Computed values

Formula & Case & Method & Remark & ΔG_ads (harmonic approximation, 200 °C, 10 Pa) [eV] & ΔG_ads (harmonic approximation, 300 °C, 10 Pa) [eV] & ΔG_ads (harmonic approximation, 400 °C, 10 Pa) [eV] \\
\hline
SiF3N(CH3)2 on a tetragonal MoSi2(110) surface terminated by both Mo and Si atoms & - & optB88-vdW//rev-vdW-DF2 & the same calculation in rev-vdW-DF2 missed its lab check on binding energies & 0.60 & 0.89 & 1.17 \\
cyclo[C(CH2CH3)CH2CH2CHCHCH] adsorbed on Mo(321) & - & r2SCAN+rVV10//rev-vdW-DF2 & the same calculation in rev-vdW-DF2 missed its lab check on binding energies & -2.03 & -1.73 & -1.43 \\
CH2NH adsorbed on Co/Si-terminated CoSi(100) & - & optB88-vdW//rev-vdW-DF2 & the same calculation in rev-vdW-DF2 missed its lab check on binding energies & -0.54 & -0.27 & 0.00 \\
O2 adsorbed on C49 TiSi2(021) with Si termination (a < c < b setting) & - & r2SCAN+rVV10//rev-vdW-DF2 & the same calculation in rev-vdW-DF2 missed its lab check on binding energies; some starts fell apart, so it may be short-lived & -1.54 & -1.30 & -1.05 \\
AlHI2 adsorbed on the Al/Rh-terminated RhAl(110) surface & - & RPBE//rev-vdW-DF2 & the same calculation in rev-vdW-DF2 missed its lab check on binding energies; a bond is so stretched that an adsorbate may be little more than its pieces; some starts fell apart, so it may be short-lived & -0.51 & -0.25 & 0.01 \\
CH3C(CH2)CH3 adsorbed on Al-terminated RuAl(100) & - & optB88-vdW//rev-vdW-DF2 & the same calculation in rev-vdW-DF2 missed its lab check on binding energies & 0.34 & 0.60 & 0.87 \\
BH2N(C(CH3)(NCH(CH3)2))(CH(CH3)2) adsorbed on Co(0001) & - & r2SCAN+rVV10//rev-vdW-DF2 & the same calculation in rev-vdW-DF2 missed its lab check on binding energies & -1.09 & -0.75 & -0.42 \\
CoCl2 adsorbed on Co/Si-terminated CoSi2(110) & - & optB88-vdW//rev-vdW-DF2 & the same calculation in rev-vdW-DF2 missed its lab check on binding energies & -2.02 & -1.74 & -1.46 \\
chd adsorbed on Al-terminated Al3Ti(110) & chd: 1,3-cyclohexadiene & rev-vdW-DF2 & this method missed its lab check on binding energies & 0.46 & 0.72 & 0.97 \\
Pt(MeCp)(CH3)3 adsorbed on Pt(111) & - & r2SCAN+rVV10//rev-vdW-DF2 & the same calculation in rev-vdW-DF2 missed its lab check on binding energies & -0.43 & -0.13 & 0.17 \\
cyclo[CH(SiI3)CHCHCHCH]* on Ni-terminated δ-Ni2Si(100) (b < a < c setting) & - & optB88-vdW//rev-vdW-DF2 & the same calculation in rev-vdW-DF2 missed its lab check on binding energies & -1.06 & -0.74 & -0.42 \\
N2* on the N-terminated ε-TaN(10-11) surface & - & RPBE//rev-vdW-DF2 & the same calculation in rev-vdW-DF2 missed its lab check on binding energies & 0.28 & 0.53 & 0.78 \\